DFT results

TaNbCo5Ni (space group P4/mmm) by r²SCAN+rVV10 -> D(E) averaged from about 0.2 eV below to about 0.2 eV above E_F 0.826 states/eV per atom
tetragonal YScSe (space group P4/nmm), biaxially strained by -0.8% in the (001) plane by DFT-r2SCAN -> D(E) averaged from about 0.2 eV below to about 0.2 eV above E_F 0.751 states/eV per atom, strain energy per atom 1.582 meV atom⁻¹, average in-plane stress (tensile positive) -1.414 GPa
tetragonal Ge2Si (space group I4/mmm) by DFT-r2SCAN -> D(E) averaged from about 0.2 eV below to about 0.2 eV above E_F 0.412 states/eV per atom, average Fermi velocity 12.44 10⁵ m/s, elastic constant C11 58.87 GPa, elastic constant C12 71.56 GPa, elastic constant C13 60.65 GPa, elastic constant C33 80.10 GPa
monoclinic ZrTiSe3Te (space group Cm), biaxially strained by -3% in the (100) plane by DFT-HSE06 -> D(E) averaged from about 0.2 eV below to about 0.2 eV above E_F 0.125 states/eV per atom
hexagonal CrSn2 (space group P6_222), biaxially strained by -0.75% in the (0001) plane by DFT-r2SCAN -> D(E) averaged from about 0.2 eV below to about 0.2 eV above E_F 0.573 states/eV per atom, DOS spin polarization near E_F -7.22 %, maximum local spin moment 3.914 Bohr magnetons
tetragonal InMn2Rh3 (space group P4/mmm), uniaxial ε_[001] = +1.6%, ε_⊥ = 0 by EV93 -> D(E) averaged from about 0.2 eV below to about 0.2 eV above E_F 0.663 states/eV per atom, DOS spin polarization near E_F 70.22 %, maximum local spin moment 3.559 Bohr magnetons
trigonal Nb3TiB2Sn2 (space group P3m1) by HISS -> D(E) averaged from about 0.2 eV below to about 0.2 eV above E_F 0.365 states/eV per atom
tetragonal Pt5CdSi (space group P4/mmm) by DFT-PBEsol -> D(E) averaged from about 0.2 eV below to about 0.2 eV above E_F 0.624 states/eV per atom, isotropic shear modulus μ (Hill approximation) 68.58 GPa, Hill-averaged Young's modulus 186.6 GPa, elastic constant C11 293.8 GPa, elastic constant C12 213.7 GPa, elastic constant C13 175.1 GPa
ScRhPtSn (space group I-4m2), +4.5% biaxial strain in the (110) plane by DFT (LDA) -> D(E) averaged from about 0.2 eV below to about 0.2 eV above E_F 0.570 states/eV per atom, average Fermi velocity 2.615 10⁵ m/s
orthorhombic In3B2SbAs4 (space group Imm2) by SG4 -> D(E) averaged from about 0.2 eV below to about 0.2 eV above E_F 0.132 states/eV per atom
rhombohedral Fe3Cu4 (space group R3), biaxially strained by +1.5% in the (10-10) plane by DFT-HSE06 -> D(E) averaged from about 0.2 eV below to about 0.2 eV above E_F 0.289 states/eV per atom, DOS spin polarization near E_F -26.79 %, maximum local spin moment 3.165 Bohr magnetons
hexagonal PdTe, [1-100], [0001] shear strain component = +2.25% by DFT-r2SCAN -> D(E) averaged from about 0.2 eV below to about 0.2 eV above E_F 0.475 states/eV per atom, average Fermi velocity 5.931 10⁵ m/s, strain energy per atom 0.414 meV atom⁻¹, shear stress 0.361 GPa
monoclinic CoNi5 (space group C2/m), (001) plane strained biaxially by +2%, remaining dimensions unchanged by optB88-vdW -> D(E) averaged from about 0.2 eV below to about 0.2 eV above E_F 1.350 states/eV per atom, DOS spin polarization near E_F -76.22 %, maximum local spin moment 1.704 Bohr magnetons
tetragonal LuCu2GeP (space group I4mm) by MS-B86bl -> D(E) averaged from about 0.2 eV below to about 0.2 eV above E_F 0.438 states/eV per atom
orthorhombic Ti3HfC4 (space group Cmmm) by optB88-vdW -> D(E) averaged from about 0.2 eV below to about 0.2 eV above E_F 0.149 states/eV per atom
monoclinic Ru3Pt2Ag (space group Cm), biaxially strained by +0.5% in the (001) plane by DFT-r2SCAN -> D(E) averaged from about 0.2 eV below to about 0.2 eV above E_F 1.106 states/eV per atom, strain energy per atom 1.095 meV atom⁻¹, average in-plane stress (tensile positive) 2.353 GPa